First-principles data

Formula  Symmetry  Functional  Formation energy [eV atom⁻¹]
monoclinic InGa2NSb2  Cm, #8  r2SCAN meta-GGA  0.0
WC-type ZrSe  -  PET-MAD-S 1.6 (machine-learned potential)  -1.6